Simulation summary

Within r2SCAN+rVV10, the band of the antisymmetric N-H stretch of NH2 bonded to Si (one mode per cell) at the reacting site after the step N-H* + HfCl4 → N-HfCl3* + HCl on β-Si3N4(0001) surface terminated with 6.0 NH2 and 6.0 NH per nm² (supercell cross-section 1.5 nm²) (remark: not checked against measurements; the product may have lower forms) is found to have an infrared intensity (per cell, field normal to the surface) of 1.5 km/mol. Within r2SCAN+rVV10, the band of the symmetric Si-C stretch of CH3 bonded to Si (mixed with the symmetric Si-O stretch of O bonded to two Si; one mode per cell) at the reacting site before the step O-SiMe3* + Si2Cl6 → O-Si(SiCl3)Cl2* + SiMe3Cl (earlier: SiMe3(NMe2) binds at O-H and loses NMe2 as HNMe2; SiCl3 = trichlorosilyl) on OH-terminated α-cristobalite SiO2(101) with 4.9 single Si-OH groups per nm² (supercell cross-section 1.6 nm²) (remark: not checked against measurements; less sure, as it couples to atoms that were held) is found to have an infrared intensity (per cell, field normal to the surface) of 5.7 km/mol. Within DFT (PBEsol), the band of the skeletal bend at C bonded to three C and N (mixed with the rock of CH3 bonded to C; skeletal bend at Mo bonded to three N and Si; the higher in wavenumber of 2 such; one mode per cell) at the reacting site after the step Si-H* + Mo(NtBu)2(NMe2)2 → Si-Mo(NtBu)2(NMe2)* + HNMe2 on dimerized Si(100) slab (2×1 reconstruction, one terminal H per dimer atom) (supercell cross-section 1.2 nm²) (remark: not checked against measurements; the product may have lower forms; rough, from few k-points) is found to have an infrared intensity (per cell, summed over both in-plane directions) of 12 km/mol.